Simulation summary

Formula & Symmetry & System & Method & Remark & Result \\
\hline
Cs$_2$NaCdF$_6$ (cesium sodium cadmium fluoride) & Fm$\bar{3}$m & - & N12 & doubtful: the average over energy may be far from the value at the Fermi level itself, and can even change the other way & DOS near E$_F$ (about ±0.2 eV) 0.893 states/eV per atom \\
Al$_2$PSb & P3m1 & +3% biaxial strain parallel to (0001) & LDA & doubtful: the gap is so narrow that the bands may be crossed or inverted & calculated minimum direct band gap 0.017 eV \\
intermetallic RhPt$_2$Zn & P4/mmm & - & r²SCAN & - & basal-plane resistivity scaling figure of merit (ρ$_{0λ}$) 7.219 10⁻¹⁶ Ω m²; ρλ product along [001] 7.891 10⁻¹⁶ Ω m² \\
AuPS$_2$ & Pm & +2% biaxial strain parallel to (100) & PET-MAD-S 1.6+D3(BJ) (machine-learned potential) & - & mean atomic volume 22.5 A^3/atom \\
tetragonal zircon BiVO$_4$ & I4$_1$/amd & ε_[001] = +4.5%, uniaxial & revTPSS & - & calculated minimum direct band gap 2.472 eV \\
LiScNiSi & F-43m & +2.4% biaxial strain in the (001) plane & PET-OMat-S (machine-learned potential) & - & strain energy 9.797 meV per atom; average of the two in-plane principal stresses (tension taken as positive) 4.752 GPa \\
Mg$_3$VO$_4$ (magnesium vanadium oxide) & Cmmm & - & PET-OMat-S (machine-learned potential) & not the ground state & bulk modulus 149 GPa \\
intermetallic PdCu$_4$Sn & F$\bar{4}$3m & - & PET-MAD-S 1.6 (machine-learned potential) & - & mean atomic volume 13.6 A^3/atom \\
LaRhP (lanthanum rhodium phosphide) & I4$_1$md & ε_[110] = -2.4%, uniaxial & MN12-L & - & DOS near E$_F$ (about ±0.2 eV) 0.479 states/eV per atom \\
2H-TaS$_2$ & - & uniaxially strained by +3% along [11$\bar{2}$0], zero transverse strain & r2SCAN+D3(BJ)-ATM & - & DOS near E$_F$ (about ±0.2 eV) 0.796 states/eV per atom; strain energy 10.87 meV per atom; σ (uniaxial, tension positive) 5.764 GPa \\
Sc2PbTiO6 & R3 & - & GGA-PBEsol & - & Debye characteristic temperature from elastic data 463.0 K \\
C40 CrSi2 & P6222 & - & MACE-MPA-0 (machine-learned potential) & - & lowest ω$_{opt}$(Γ) (< 0 if imaginary) 207.1 cm-1 \\